Calculations on rhombohedral Hf4SbN4Br2 (space group R-3m, No. 166) with r2SCAN+rVV10 yield a formation energy of -1.75 eV atom⁻¹. With r2SCAN, we obtain for rhombohedral Ag3Zn5Al3 (space group R3m, No. 160) a formation energy of 0.00 eV atom⁻¹. With r2SCAN, we obtain for InTi2O5 (space group C2/m) a formation energy of -2.86 eV atom⁻¹. With r2SCAN, we obtain for trigonal Sc3P2S (space group P-3m1, No. 164) a formation energy of -1.89 eV atom⁻¹.